First-principles data

orthorhombic Mg5Fe2Ge5 [Cmcm, No. 63] by PBE => cell parameter a 5.492 Å, unit-cell parameter b 13.20 Å, c-axis lattice parameter 12.03 Å